Computed values

Q: What does CCSD(T)//ωB97X-D3(BJ) give for the gas-phase dissociative ionization e⁻ + AsMe2(NEtMe) → AsMe(NEtMe) + CH3⁺ + 2 e⁻ (remark: not checked against measurements)?
A: The thermochemical threshold energy at 0 K is 12.42 eV.

Task: estimate the CCSD(T)//ωB97X-D3(BJ) result for the gas-phase dissociative ionization e⁻ + PMe2(NEtMe) → PMe2 + NEtMe⁺ (rearranged) + 2 e⁻ (remark: not checked against measurements).
Answer: thermochemical threshold energy at 0 K 8.20 eV

Task: estimate the PBE0-D3(BJ)//ωB97X-D3(BJ) result for the gas-phase ion-pair formation e⁻ + Co(CO)2(NO)(NCMe) → Co(CO)(NO)(NCMe)⁻ (rearranged) + CO⁺ + e⁻ (NCMe: acetonitrile) (remark: not checked against measurements; the double hybrid and the other functionals disagree).
Answer: thermochemical threshold energy at 0 K 14.19 eV

Task: estimate the PBE0-D3(BJ)//ωB97X-D3(BJ) result for the gas-phase dissociative ionization e⁻ + CrO2(OEt)2 → CrO(OEt)2⁺ + O + 2 e⁻ (remark: not checked against measurements; the double hybrid and the other functionals disagree).
Answer: thermochemical threshold energy at 0 K 12.35 eV

Task: estimate the PBE0-D3(BJ)//ωB97X-D3(BJ) result for the gas-phase dissociative electron attachment e⁻ + VEt3(OH) → VEt3⁻ (rearranged) + OH (remark: not checked against measurements).
Answer: thermochemical threshold energy at 0 K 3.43 eV

Q: What does CCSD(T)//ωB97X-D3(BJ) give for the gas-phase dissociative electron attachment e⁻ + SiH(NMe2)3 → SiH(NMe2)2 + NMe2⁻ (remark: not checked against measurements)?
A: The thermochemical threshold energy at 0 K is 3.68 eV.

Task: estimate the CCSD(T)//ωB97X-D3(BJ) result for the gas-phase dissociative ionization e⁻ + SiH(NMe2)2 → SiH(NMe2) + NMe2⁺ (rearranged) + 2 e⁻ (remark: not checked against measurements).
Answer: thermochemical threshold energy at 0 K 7.92 eV

Task: estimate the ωB97M-V//ωB97X-D3(BJ) result for the gas-phase dissociative electron attachment e⁻ + PCl2(NiPr2) → PCl2 + NiPr2⁻ (remark: not checked against measurements).
Answer: thermochemical threshold energy at 0 K 2.40 eV

Q: What does r2SCAN-D4//ωB97X-D3(BJ) give for the gas-phase dissociative ionization e⁻ + V(O)Et3 → V(O)Et2 + C2H5⁺ + 2 e⁻ (remark: not checked against measurements)?
A: The thermochemical threshold energy at 0 K is 10.37 eV.

Task: estimate the CCSD(T)//ωB97X-D3(BJ) result for the gas-phase dissociative ionization e⁻ + CoCp(N2) → Co(N2)⁺ + Cp + 2 e⁻ (remark: not checked against measurements; a large triples correction).
Answer: thermochemical threshold energy at 0 K 10.81 eV

Task: estimate the PBE0-D3(BJ)//ωB97X-D3(BJ) result for the gas-phase dissociative ionization e⁻ + ScCl2(NiPr2) → ScCl2⁺ + NiPr2 + 2 e⁻ (remark: not checked against measurements).
Answer: thermochemical threshold energy at 0 K 11.02 eV

Q: What does CCSD(T)//ωB97X-D3(BJ) give for the gas-phase dissociative electron attachment e⁻ + Co(NMe2)2 → Co(NMe2)⁻ + NMe2 (remark: not checked against measurements)?
A: The thermochemical threshold energy at 0 K is 2.13 eV.

Task: estimate the PBE0-D3(BJ)//ωB97X-D3(BJ) result for the gas-phase dissociative ionization e⁻ + Ti(OMe)4(AsH3) → Ti(OMe)4⁺ + AsH3 + 2 e⁻ (remark: not checked against measurements).
Answer: thermochemical threshold energy at 0 K 8.80 eV

Q: What does CCSD(T)//ωB97X-D3(BJ) give for the gas-phase ion-pair formation e⁻ + Zr(NH2)3(NMe2) → Zr(NH2)2(NMe2)⁺ + NH2⁻ + e⁻ (remark: not checked against measurements)?
A: The thermochemical threshold energy at 0 K is 9.08 eV.

Task: estimate the r2SCAN-D4//ωB97X-D3(BJ) result for the gas-phase dissociative electron attachment e⁻ + CoCp(NMe3) → Co(NMe3) + Cp⁻ (remark: not checked against measurements).
Answer: thermochemical threshold energy at 0 K 1.85 eV

Task: estimate the CCSD(T)//ωB97X-D3(BJ) result for the gas-phase ion-pair formation e⁻ + Mg(EtCp)F → MgF⁺ + EtCp⁻ + e⁻ (remark: not checked against measurements).
Answer: thermochemical threshold energy at 0 K 9.60 eV

Q: What does r2SCAN-D4//ωB97X-D3(BJ) give for the gas-phase dissociative ionization e⁻ + WCl5(SMe) → WCl5 + SMe⁺ (rearranged) + 2 e⁻ (remark: not checked against measurements)?
A: The thermochemical threshold energy at 0 K is 9.61 eV.

Task: estimate the r2SCAN-D4//ωB97X-D3(BJ) result for the gas-phase ion-pair formation e⁻ + BMe2(CH2Ph) → BMe(CH2Ph)⁺ (rearranged) + CH3⁻ + e⁻ (remark: not checked against measurements).
Answer: thermochemical threshold energy at 0 K 9.90 eV

Q: What does CCSD(T)//ωB97X-D3(BJ) give for the gas-phase dissociative electron attachment e⁻ + GeMe3(NMe2) → GeMe3⁻ + NMe2 (remark: not checked against measurements)?
A: The thermochemical threshold energy at 0 K is 2.11 eV.

Task: estimate the PBE0-D3(BJ)//ωB97X-D3(BJ) result for the gas-phase dissociative electron attachment e⁻ + ZrH(iPr)3 → Zr(iPr)3 + H⁻ (remark: not checked against measurements).
Answer: thermochemical threshold energy at 0 K 2.55 eV

Q: What does B2GP-PLYP-D3(BJ)//ωB97X-D3(BJ) give for the gas-phase ion-pair formation e⁻ + MgCp2(NH3) → MgCp2⁻ + NH3⁺ + e⁻ (remark: not checked against measurements)?
A: The thermochemical threshold energy at 0 K is 10.73 eV.

Task: estimate the ωB97M-V//ωB97X-D3(BJ) result for the gas-phase ion-pair formation e⁻ + SbH2(NHtBu) → SbH(NHtBu)⁺ + H⁻ + e⁻ (remark: not checked against measurements).
Answer: thermochemical threshold energy at 0 K 8.62 eV

Q: What does r2SCAN-D4//ωB97X-D3(BJ) give for the gas-phase dissociative electron attachment e⁻ + Hf(iPr)(NMe2)3 → Hf(NMe2)3⁻ + iPr (remark: not checked against measurements)?
A: The thermochemical threshold energy at 0 K is 2.67 eV.

Task: estimate the CCSD(T)//ωB97X-D3(BJ) result for the gas-phase dissociative ionization e⁻ + CrOF4 → CrF4 + O⁺ + 2 e⁻ (remark: not checked against measurements; some of this molecule's thresholds have a large triples correction).
Answer: thermochemical threshold energy at 0 K 15.69 eV

Q: What does r2SCAN-D4//ωB97X-D3(BJ) give for gas-phase NbCl4⁺ production via e⁻ + Nb(CF3)Cl4 → NbCl4⁺ + CF3 + 2e⁻ (remark: not checked against measurements)?
A: The thermochemical threshold energy at 0 K is 9.11 eV.

Q: What does B2GP-PLYP-D3(BJ)//ωB97X-D3(BJ) give for the gas-phase dissociative ionization e⁻ + W(CO)4(NCMe) → W(CO)4⁺ + MeCN + 2 e⁻ (NCMe: acetonitrile) (remark: not checked against measurements)?
A: The thermochemical threshold energy at 0 K is 9.97 eV.

Q: What does PBE0-D3(BJ)//ωB97X-D3(BJ) give for the gas-phase dissociative electron attachment e⁻ + FeCp(SiH3)(CO)2 → Fe(SiH3)(CO)2⁻ (rearranged) + Cp (remark: not checked against measurements; the double hybrid and the other functionals disagree)?
A: The thermochemical threshold energy at 0 K is 2.05 eV.

Q: What does ωB97M-V//ωB97X-D3(BJ) give for the gas-phase dissociative electron attachment e⁻ + LaH(iPr)2 → LaH(iPr) + iPr⁻ (remark: not checked against measurements)?
A: The thermochemical threshold energy at 0 K is 2.87 eV.

Task: estimate the r2SCAN-D4//ωB97X-D3(BJ) result for the gas-phase ion-pair formation e⁻ + HfCl(NMe2)2 → HfCl(NMe2)⁻ + NMe2⁺ (rearranged) + e⁻ (remark: not checked against measurements).
Answer: thermochemical threshold energy at 0 K 9.35 eV

Q: What does ωB97M-V//ωB97X-D3(BJ) give for the process VCl3(NiPr2)(g) + e⁻ → VCl2(NiPr2)⁺(g, rearranged) + Cl(g) + 2e⁻ (remark: not checked against measurements; a ground state's spin is unsure)?
A: The thermochemical threshold energy at 0 K is 10.98 eV.

Q: What does r2SCAN-D4//ωB97X-D3(BJ) give for the gas-phase ion-pair formation e⁻ + Zr(NH2)(NMe2) → Zr(NH2)⁻ + NMe2⁺ (rearranged) + e⁻ (remark: not checked against measurements; a ground state's spin is unsure)?
A: The thermochemical threshold energy at 0 K is 9.19 eV.

Task: estimate the ωB97M-V//ωB97X-D3(BJ) result for the gas-phase dissociative electron attachment e⁻ + MnCp(CO)2(NCMe) → Mn(CO)2(NCMe) + Cp⁻ (NCMe: acetonitrile) (remark: not checked against measurements; the double hybrid and the other functionals disagree; spin-contaminated).
Answer: thermochemical threshold energy at 0 K 2.00 eV